DFT results

Formula & Symmetry & System & Functional & Remark & Magnetization M [μ_B/atom] \\
\hline
MgMn3STe3 & Amm2 & - & LAK & not the ground state & 1.88 \\
Ba2RuAlO6 & Fm-3m & [110], [001] shear strain component = +1.5% & rev-vdW-DF2 & not the ground state & 0.29 \\
NiCu & Pm-3m & - & HSE06 & - & 0.33 \\
Ba2HfFeO6 & Fm-3m & - & SCAN & - & 0.40 \\